DFT results

When NiC2N4H2 [Pnnm, orthorhombic] is calculated with HSE06 hybrid DFT, the calculated electronic band gap is 3.94 eV. When SnN2F4 [P-1, triclinic] is calculated with HSE06 hybrid DFT, the calculated electronic band gap is 6.02 eV. We ran HSE06 hybrid DFT on FrKTe5 [Cm, monoclinic] and found that its calculated electronic band gap is 0.96 eV. When CmTlPo2 [R-3m, rhombohedral] is calculated with r2SCAN+rVV10, the calculated electronic band gap is 0.80 eV.